Simulation summary

[r²SCAN] monoclinic K3Eu(PO4)2 (space group P2_1/m, no. 11): electrons per atom (filled shells, K 3p) = 6.0, band centre from the valence band top (filled shells, K 3p) = -11.48 eV, electrons per atom (filled shells, Eu 5d) = 1.2, band centre from the valence band top (filled shells, Eu 5d) = -3.45 eV, electrons per atom (filled shells, Eu 4f) = 6.2, band centre from the valence band top (filled shells, Eu 4f) = -0.98 eV
[r²SCAN] monoclinic Zr2CoBi (space group P2_1/m, no. 11): log moment slope with log volume = 2.42, hydrostatic bulk modulus = 103 GPa
[r²SCAN] orthorhombic Fe3Al2B2 (space group Cmmm, no. 65): energy of formation = -0.27 eV per atom
[r²SCAN] trigonal NaCuCdF6 (space group P-31c, no. 163): mean electron mass = 36.00 electron masses
[r²SCAN] tetragonal Nb5VRu2 (space group I4/mmm, no. 139): permittivity at 633 nm (ε1) = -7.5, permittivity at 633 nm (ε2) = 41
[r²SCAN] tetragonal Y2Pt3AuAl4 (space group P-4m2, no. 115) (remark: metallic, and in good metals electrons carry most of the heat): bulk over shear modulus = 4.34, longitudinal sound speed = 4.24 km/s, transverse sound speed = 1.78 km/s, mean sound speed = 2.01 km/s, Debye temperature = 226 K, minimum lattice thermal conductivity = 0.62 W/(m K)
[r²SCAN] Chevrel-phase HgMo6S8: elastic constant (C11) = 80.4 GPa, elastic constant (C12) = 45.1 GPa, elastic constant (C13) = 55.0 GPa, elastic constant (C33) = 232 GPa, elastic constant (C44) = 37.0 GPa, elastic constant (C14) = 14.0 GPa
[r²SCAN] orthorhombic CaY5Au6 (space group Cmmm, no. 65): absorption of a small sphere in water (400 to 700 nm) = 32 μm²/μm³, absorption of a small sphere in water (700 to 1350 nm) = 5.9 μm²/μm³
[r²SCAN] rhombohedral Mg2Hf2Rh3 (space group R-3m, no. 166): nearest neighbours (Hf–Rh) = 2.64 Å, nearest neighbours (Mg–Rh) = 2.72 Å
[r²SCAN] orthorhombic CaAc2H8 (space group Immm, no. 71): electron density of states mass = 1.1 m_e, effective density of conduction states at 300 K = 2.9e+19 per cm³, distance to the next conduction band = 2.07 eV, hole mass = 0.60 m_e, hole density of states mass = 1.2 m_e, effective density of valence states at 300 K = 3.3e+19 per cm³
[r²SCAN+U] trigonal Tl3Mg2NiF9 (space group P-3m1, no. 164): energy of formation = -2.78 eV per atom
[HSE06] monoclinic K2Mg3O4 (space group C2/c, no. 15): theoretical band gap = 4.56 eV
[r²SCAN shifted to the HSE06 gap] rhombohedral BaSeO3 (space group R3c, no. 161): onset of direct absorption at 1 per μm = 4.88 eV, theoretical onset above band gap = 0.01 eV, onset of direct absorption at 10 per μm = 5.41 eV, direct absorption at 589 nm = 0.00 per μm, efficiency of an ideal solar cell 0.5 μm thick by direct absorption = 0.0 %
[r²SCAN] tetragonal Sr2Pd4ZnGa3 (space group P-4m2, no. 115): plasma frequency = 4.78 eV, rms Fermi velocity = 6.37 ×10⁵ m/s, resistivity times mean free path = 14.3 ×10⁻¹⁶ Ω m², lowest plasma frequency = 3.86 eV, highest plasma frequency = 5.18 eV, resistivity times mean free path along best axis = 11.8 ×10⁻¹⁶ Ω m²
[r²SCAN] trigonal Ag3ZnAl6 (space group P-3m1, no. 164): nearest neighbours (Zn–Al) = 2.74 Å, nearest neighbours (Ag–Al) = 2.78 Å
[r²SCAN] CaCu3Ir4O12 (space group Im-3): plasma frequency = 1.65 eV, rms Fermi velocity = 1.78 ×10⁵ m/s, resistivity times mean free path = 35.5 ×10⁻¹⁶ Ω m², spin polarisation of current = -92 %